{"formula": "CaCoAs2O7", "sg": "No. 14", "xc": "HSE06 hybrid DFT", "calculated direct band gap [eV]": 4.04}
{"formula": "C12H10Br2O6", "sg": "No. 14", "xc": "HSE06 hybrid DFT", "calculated direct band gap [eV]": 2.80, "bandgap calculated with spin–orbit coupling (SOC) [eV]": 2.80}
{"formula": "Pa6NCl15", "sg": "No. 229", "xc": "HSE06 hybrid DFT", "calculated direct band gap [eV]": 1.12}
{"formula": "zinc phosphorus trisulfide", "sg": "No. 2", "xc": "r2SCAN+rVV10", "calculated direct band gap [eV]": 3.26}